First-principles data

compound & symmetry & method & energy of formation [eV per atom] & measured \\
\hline
InGa5N6 & Pmc21 & r2SCAN meta-GGA & -0.5 & - \\
KTiTe2 & R-3m & r2SCAN+rVV10 & -1.0 & - \\
SrC$_{2}$O$_{2}$N$_{2}$ & R3c & r2SCANh & -1.4 & - \\
Cs$_{2}$Nd$_{2}$(SeO$_{3}$)(TeO$_{3}$)I$_{4}$ & Pm & HSE06 hybrid DFT & -1.8 & - \\
Cs$_{6}$Ta$_{5}$ReOCl$_{4}$F$_{30}$ & P1 & r2SCAN+rVV10 & -3.2 & - \\
GeTa$_{5}$N$_{4}$ & P-6m2 & r2SCAN meta-GGA & -1.0 & - \\
YPd & Cmcm & r2SCAN meta-GGA & -0.9 & YPd (phase not stated): formation enthalpy -190 kJ/mol (298 K, high temperature calorimetry) \\
CClF$_{3}$ & R3m & r2SCAN+rVV10 & -1.6 & - \\